Boltzmann equation in PET-MAD, on a structure that the potential relaxed and DFT didn't run on monoclinic CaSc2S4 in P2_1/m, monoclinic, temperature: 300 finished: four-phonon scattering rate normalized to the total rate for heat-carrying phonons at room temperature (BTE with MLP force constants) = 5 %, phonon mean-free-path at a normalised accumulated thermal conductivity of 0.5 at room temperature (Peierls–Boltzmann equation, ML interatomic potential) = 20.5 nm